GGA-PBE run on Pb3Se2Te (100) surface (#71), t_film = 8.9 Å finished: calculated bandgap energy = 0.8 eV
PET-OMat-S (machine-learned potential) run on AlBN2 (P3m1), (11-20) surface, 4.3 Å film finished: γ_surf = 1.4 J m-2